First-principles data

amorphous SiO2 with a surface OH density of 4.1 nm⁻², band of the rock of SiH3 bonded to O (2 modes per cell) at the reacting site before the step O-H* + O-SiH3* → (O)2SiH2* + H2 (earlier: SiH3(NiPr2) binds at O-H and loses NiPr2 as HNiPr2), 1.5 nm² cell / r²SCAN+rVV10 (remark: one small patch, and a learned potential made the glass; less sure, as it couples to atoms that were held) / share of the assigned vibration in the band 62 %
zincite (ZnO), Mg_Zn-Cu_Zn, charge +1, spin 1, about C1 symmetry, nucleus: O with 1 Cu at 1.89 Å and 3 Zn at 1.99 to 2.04 Å, 1.89 Å from the atom with the most spin / hybrid DFT (HSE06) / ¹⁷O HFC principal value A_ii (lowest in magnitude) 2.38 MHz / ¹⁷O principal hyperfine coupling constant (middle by magnitude) -7.36 MHz / principal component of A(¹⁷O) with the largest absolute value -28.6 MHz / core-polarisation term of the isotropic ¹⁷O HFCC 11.5 MHz
cyclo[C(CH2O)CHCHCHCH]* → cyclo[C(CH2)CHCHCHCH]* + O* on Pt(111) / optB88-vdW//rev-vdW-DF2 (remark: the same calculation in rev-vdW-DF2 missed its lab check) / intrinsic activation energy of the surface step, from the adsorbed reactant 0.84 eV
4H-SiC (P63mc), Sc on Si's site next to Sc on Si's site, 4H polytype, charge -1, spin 1/2, on the quasi-cubic site of Si and the quasi-cubic site of Si, about C1 symmetry, nucleus: Si with 4 C at 1.81 to 1.89 Å, 1.81 Å from the atom with the most spin, mean of 2 alike / DD-PBE0 on HSE06 geometries (remark: the isotropic part lacks core polarization) / Fermi-contact hyperfine coupling a for silicon-29 25.2 MHz / anisotropic ²⁹Si hyperfine constant b (A∥ = a + 2b) 0.37 MHz